Calculated properties

rutile TiO2, (100) film clamped to the lattice of SnO2, space group Pnn2, the ideal rutile cell's axes, single domain at 0 K and fixed strain
functional: DFT-LDA
remark: the same calculation in r2SCAN+rVV10 missed its lab check; the cell is polar, so this may be a frozen ferroelectric's response; undoped rutile TiO2 comes out much too soft
average total (electronic + ionic) dielectric constant: 47.7
out-of-plane static dielectric constant: 47.1
zero-frequency relative permittivity along a: 47.1
static relative permittivity along the b axis: 67.4
static k value in the c direction: 28.7

cubic scandium trialuminide [Pm-3m], free-standing 1.02 nm thick (100) film, 5-atomic-layer slab, Al termination on both surfaces, ordered O overlayer adsorbed on the upper one at a coverage of 6 atoms/nm²
functional: PBEsol on rescaled r²SCAN geometries
remark: this method missed its lab check on elements' work functions
work function Φ averaged over both faces: 4.68 eV

bare (110)-oriented molybdenum surface, C atom (in C12H11Mo; bonded to H, 2 C and Mo, and to Mo of the surface; C-C 1.43 to 1.45 Å, C-Mo 2.22 Å, C-surface Mo 2.35 Å) of reacted Mo(C6H6)2 (split into C12H11Mo (on Mo) and H (on Mo)), adsorbate coverage of 0.89 per nm²
functional: RPBE ΔSCF on r²SCAN+rVV10 geometries
remark: its lab check passed, but had no case like this; other products may be lower
C 1s core-level binding energy (CLBE, Fermi-level reference, aligned to one measured peak): 284.68 eV

zincblende aluminum antimonide, As substituting for Al, N_defect = 1E+20 cm-3, zero defect charge
functional: r²SCAN + T-matrix and Boltzmann transport
remark: this method missed its lab check
drop in κ_lat at T = 300 K: 66 %
increase in thermal resistivity at 300 K: 31 m K/kW

isolated Ru adatom on 2 ML of pseudomorphic Cu on Ir(111)
functional: r²SCAN+rVV10
remark: the added element's arrangement is assumed
relative energy of the hcp site with respect to the fcc site: -0.253 eV

amorphous ZrO2 on amorphous Al2O3, mean line of the regular Al atoms inside the amorphous Al2O3 in a stack
functional: PBEsol ΔSCF on HSE06 geometries
remark: one small model of the interface
Al 2p peak position (binding energy, amorphous ZrO2 VBM at zero, calibrated to one experimental peak): 72.81 eV

α-quartz silica [P3_221], Sb substituting for Si
functional: DFT (r2SCAN)
Sb–O nearest-neighbour bond length for charge +1: 1.85 Å
off-center displacement of Sb (charge state +1): 0.07 Å
Sb–O nearest-neighbour bond length for charge 0: 1.92 Å
off-center displacement of Sb (charge state 0): 0.32 Å
Sb–O nearest-neighbour bond length for charge -1: 2.02 Å
off-center displacement of Sb (charge state -1): 0.74 Å

wurtzite AlN with Sc on 8.33% of the cation sites, (0001) film at -1% biaxial strain, one quasi-random Al44Sc4N48 cell, uniform polarization reversal through the layered hexagonal structure
functional: DFT (r2SCAN)
remark: not checked against measurements
switching barrier Eb: 465.0 meV per formula unit
ΔE between final and initial polarization states, E_final − E_initial, with dopants kept on their original sites: 0.0 meV per formula unit